When AlI₃ on Al/Sc-terminated Al₃Sc(111) with 4.3 preadsorbed N(CH₃)₂ per nm² (lateral cell area: 1.16 nm²) is calculated with r2SCAN+rVV10//rev-vdW-DF2 (remark: the same calculation in rev-vdW-DF2 missed its lab check on clean surfaces; an adsorbed state may be short-lived), the adsorption energy ΔE_ads (exothermic negative) is -0.75 eV.

When the protolysis WOF₄ + CH₃CH(CH₃)OH → WO(CH₃CH(CH₃)O)F₃ + HF (gas phase) is calculated with transition-state theory with Eckart tunneling on PBE0-D3(BJ)//ωB97X-D3(BJ) (remark: the same calculation in ωB97M-V missed its lab check on rates; overstated, as the saddle lies below the reactants), the log10 k_HPL at 100 °C (k in cm³/molecule/s) is -14.2, the log10 k_HPL at 200 °C (k in cm³/molecule/s) is -14.4, the log10 k_HPL at 300 °C (k in cm³/molecule/s) is -14.5 and the log10 k_HPL at 400 °C (k in cm³/molecule/s) is -14.6.

We ran transition-state theory on PBEsol on a single S adatom on Mo(100) (remark: the same calculation in r2SCAN+rVV10 missed its lab check on barriers) and found that its per-path rate constant for hopping in the lowest-barrier direction at 25 °C is 2.3e-06 s⁻¹, its per-path rate constant for hopping in the lowest-barrier direction at 100 °C is 0.012 s⁻¹, its per-path rate constant for hopping in the lowest-barrier direction at 250 °C is 190 s⁻¹ and its per-path rate constant for hopping in the lowest-barrier direction at 400 °C is 42000 s⁻¹.

We ran DFT (PBEsol) on a single B adatom on the Ta(100) surface (remark: the same calculation in r2SCAN+rVV10 missed its lab check on barriers) and found that its adatom migration barrier for hopping in the most favorable direction is 2.136 eV.

When the reaction O-H* + Cu(dmap)2 → O-Cu(dmap)* + Hdmap (first ligand exchange; dmap = 1-dimethylamino-2-propoxo) on hydroxylated m-HfO₂(-111) (2.3 terminal OH nm⁻², 2.3 bridging OH nm⁻²) (lateral cell area of 1.31 nm²) is calculated with r2SCAN+rVV10, the net charge of the reacting H atom from Bader analysis of the transition state is 0.62 e, the net charge of the reacting Cu atom from Bader analysis of the transition state is 1.12 e and the net charge of the reacting N atom from Bader analysis of the transition state is -1.04 e.

When Si (Fd-3m) with V on 0.781% of the Si sites (3.9×10²⁰ cm⁻³) (periodic array of neutral dopants, at the undoped r2SCAN lattice, no spin-orbit coupling) is calculated with LAK on r2SCAN geometries (remark: not checked against measurements; its carriers are neither clearly free nor bound; the valence band edge is ill-defined), the mean energy of the minority-spin V d level in the conduction band relative to the VBM is 2.39 eV, the bottom of the minority-spin vanadium d level in the conduction band above the valence band edge is 1.91 eV, the top of the spin-minority V d states lying in the conduction band relative to the valence band maximum is 3.06 eV, the occupancy f of the V-d level in the CB (minority spin) is 0.0 % and the on-site V contribution to the minority-channel V d state in the conduction band is 32 %.

We ran rev-vdW-DF2//r2SCAN+rVV10 on the etch step (*O)2Si(OH)2 + HF(g) + NH3(g) → (*O)SiF(OH)2 + *OH + NH3(g) (HF breaking the Si-O back bond, with NH3 as the proton's relay) on amorphous SiO2 with 4.1 OH per nm² (at a site where one Si atom starts bonded to O at 1.60, O at 1.63, O at 1.64, O at 1.64 Å, 1.45 nm² cell) (remark: not checked against measurements; one patch of a glass that a learned potential made; one site of one small amorphous model; the surface is metastable, as it has a lower form) and found that its energy change of reaction, separated reactants to products after desorption is -0.46 eV, its energy of the separated products relative to the separated reactants, at the most favourable site found is -0.81 eV and its energy of the adsorbed products relative to the separated reactants, before desorption is -1.16 eV.

We ran CCSD(T)//ωB97X-D3(BJ) on gaseous GeF4(OH2) (name: aquatetrafluorogermanium) (remark: not checked against measurements; DFT may falsely share the charge between the ion's pieces) and found that its ionization energy (adiabatic, cation in loosely held pieces) is 11.95 eV.